Crystal; Symmetry; System; Method; Remark; Highest zone-center phonon [cm⁻¹]
MgGa2SeSTe2; P1; -; MACE-MPA-0 (machine-learned potential); without LO-TO splitting; 296
InAl2NAs2; Immm; -; DFT (LDA); without LO-TO splitting; 387
Cd2Hg2STe3; P3m1; -; DFT-PBEsol; without LO-TO splitting; 261
ZrTa2C2; Immm; -; hybrid DFT (HSE06); without LO-TO splitting; 666
Ba2Cu3S5; Cmmm; +3% biaxial strain parallel to (001), zero out-of-plane strain; DFT (r2SCAN); without LO-TO splitting; 338
Ca2ScRuO6; Fm-3m; -; hybrid DFT (HSE06); "not the ground state; without LO-TO splitting"; 895
As2GeO5; Cmc21; -; MACE-MPA-0 (machine-learned potential); without LO-TO splitting; 833
SrCdBiF; P4/nmm; -; DFT-PBEsol; without LO-TO splitting; 217